Simulation summary

At the r²SCAN ΔSCF on r²SCAN+rVV10 geometries level, a surface Ti atom (bonded to H and 5 N; 0.1 Å below the adsorbate-free surface's top heavy atom) beside intact adsorbed AlHMe2 on bare TiN(100) (coverage 0.86 per nm²) (remark: its lab check passed, but had no case like this) shows a Ti 2p3/2 BE shift from the substrate signal of 0.01 eV, an initial-state term of ΔE_B(Ti 2p3/2) relative to the substrate line of 0.04 eV and a relaxation contribution to the Ti 2p3/2 chemical shift with respect to the substrate peak of -0.03 eV.